Simulation summary

Q: What does r2SCAN+rVV10 give for C1 Cl15 Pa6 [I4mm]?
A: The spin contribution to the total magnetic moment with SOC is 2.80 μB per formula unit.

Task: estimate the r²SCAN result for Ca3 O6 Pu1 [R-3].
Answer: spin contribution to the total magnetic moment with SOC 0.93 μB per formula unit